DFT results

| formula | space group | functional | result |
|---|---|---|---|
| In$_2$MnSbO$_8$ | Cmmm | r²SCAN+U | average QTAIM charge of Mn 2.07 e; average QTAIM charge of In 2.04 e; average QTAIM charge of Sb 3.06 e; average QTAIM charge of O -1.15 e |
| SnCo$_2$As | P2$_1$/c | r²SCAN | average QTAIM charge of Co -0.07 e; average QTAIM charge of Sn 0.41 e; average QTAIM charge of As -0.27 e |
| PbAs2I8 | P-1 | r²SCAN+rVV10 | average QTAIM charge of Pb 0.98 e; average QTAIM charge of As 0.60 e; average QTAIM charge of I -0.27 e |
| Tl$_2$NaSbBr$_6$ | P2$_1$/c | r²SCAN+rVV10 | average QTAIM charge of Na 0.87 e; average QTAIM charge of Tl 0.71 e; average QTAIM charge of Sb 1.45 e; average QTAIM charge of Br -0.62 e |
| AgBi6O4(PO4)4 | P-1 | r²SCAN | average QTAIM charge of Ag 1.10 e; average QTAIM charge of Bi 2.05 e; average QTAIM charge of P 3.86 e; average QTAIM charge of O -1.44 e |
| GaFe$_8$Nb$_3$ | P3m1 | r²SCAN | average QTAIM charge of Nb 0.92 e; average QTAIM charge of Fe -0.34 e; average QTAIM charge of Ga -0.04 e |
| Sr2Pd3In6 | P-62m | r²SCAN | average QTAIM charge of Sr 1.42 e; average QTAIM charge of Pd -1.01 e; average QTAIM charge of In 0.03 e |
| ZnMg$_2$La$_8$ | C2/m | r²SCAN | average QTAIM charge of La 0.34 e; average QTAIM charge of Mg -0.62 e; average QTAIM charge of Zn -1.50 e |